Y2MgPd2 (Immm, #71)
functional: DFT (r2SCAN)
volume per atom: 21.9 Å³/atom